Q: What does SevenNet-l3i5 (machine-learned potential) give for V2Ta3CN4 (P3m1, no. 156)?
A: The formation energy is -0.82 eV per atom.

Q: What does GGA-PBEsol give for SrAl2SiSn (P3m1, no. 156)?
A: The formation energy is -0.26 eV per atom.

Q: What does r²SCAN give for CoRuSc2 (P4/mmm, no. 123)?
A: The formation energy is -0.44 eV per atom.

Q: What does GGA-PBEsol give for HfZr2Pd (P4/mmm)?
A: The formation energy is -0.37 eV per atom.

Q: What does SevenNet-l3i5+D3(BJ) (machine-learned potential) give for BiLu3O4Br4 (I4mm, no. 107)?
A: The formation energy is -2.65 eV per atom.

Task: estimate the SG4 result for HfScN2 (R-3m, no. 166).
Answer: formation energy -2.02 eV per atom

Task: estimate the GGA-PBEsol result for ZnCu2Ni (Fm-3m, no. 225).
Answer: formation energy -0.06 eV per atom

Task: estimate the DFT-LDA result for Ga4Sc3Si2 (P-62m, no. 189).
Answer: formation energy -0.60 eV per atom

Q: What does PET-MAD-S 1.6 (machine-learned potential) give for Ga2InSb3 (Cmc21, no. 36)?
A: The formation energy is -0.21 eV per atom.

Q: What does optB88-vdW give for GaB2N2P (I-4m2) (remark: doubtful: it includes the strain energy of another functional's geometry)?
A: The formation energy is -0.52 eV per atom.

Q: What does DFT-LDA give for Ni2MnMgC (P4/mmm, no. 123) (remark: not the ground state)?
A: The formation energy is -0.11 eV per atom.

Q: What does AM05 give for V2Ni3O8 (P-1, no. 2) (remark: doubtful: it includes the strain energy of another functional's geometry)?
A: The formation energy is -1.47 eV per atom.